tetragonal strontium titanium trioxide, V_{Ti} defect, charge -1, spin 1/2, about C1 symmetry, nucleus: Sr with 12 O at 2.49 to 2.90 Å, 2.49 Å from the atom with the most spin by DD-PBE0 on HSE06 geometries (remark: this charge is never the stable one; the state is in doubt; some of the distortion may be the host's own; the isotropic part lacks core polarization) => isotropic hyperfine interaction constant A_iso for ⁸⁷Sr 0.20 MHz, b(⁸⁷Sr) (hyperfine convention A∥ = a + 2b) -0.35 MHz